[optB88-vdW//rev-vdW-DF2] surface reaction H2O2(ads) → 2 OH(ads) on Rh(111) with CH2CHCH2 preadsorbed at a coverage of 3.0 nm⁻², 1.01 nm² surface supercell (remark: the same calculation in rev-vdW-DF2 missed its lab check on clean surfaces' barriers): activation barrier relative to the adsorbed reactant = 0.02 eV, reverse activation barrier from the separately adsorbed products = 2.75 eV
[RPBE//rev-vdW-DF2] CH3OH* dissociating to CH2OH* + H* on Ru(10-15) at 2.4 Me-amd/nm², 1.69 nm² cell, Me-amd: N,N'-dimethylacetamidinate (remark: the reactant is unbound in this method, so this means little): activation barrier relative to the adsorbed reactant = 0.82 eV
[r2SCAN+rVV10//rev-vdW-DF2] decomposition of *CH3OH to *CH3 and *OH on PF3-modified Ir(111) (PF3 coverage 2.9 nm⁻²), 1.03 nm² surface supercell (remark: the same calculation in rev-vdW-DF2 missed its lab check on clean surfaces' barriers): activation barrier relative to the adsorbed reactant = 2.09 eV, reverse activation barrier from the separately adsorbed products = 2.19 eV, E_TS relative to the gas-phase reactant = 1.16 eV, ΔE_TS relative to the clean surface (gas-phase reference for both) = -0.25 eV